Calculated properties

| formula | case | functional | result |
|---|---|---|---|
| gas-phase abstraction TS connecting the reactants Ga(C2H5)3 + CH3 to the products Ga(CH3CH)(C2H5)2 + CH4 | doublet path | ωB97X-D3(BJ) | breaking C–H bond length 1.28 Å; MBO(C–H) for the breaking bond 0.56; incipient C–H bond distance 1.44 Å; C–H Mayer bond order (forming bond) 0.47 |
| the reactant complex of the gas-phase abstraction Ti(N(CH3)2)2Cl2 + NH2 → Ti(CH3NCH2)(N(CH3)2)Cl2 + NH3 | doublet | ωB97X-D3(BJ) | length of the C–H bond that is cleaved in the reaction 1.10 Å; Mayer bond order for the carbon–hydrogen bond that undergoes cleavage in the reaction 0.94; N–H distance (bond formed in the reaction) 2.64 Å; N–H Mayer BO (bond made in the reaction) 0.00 |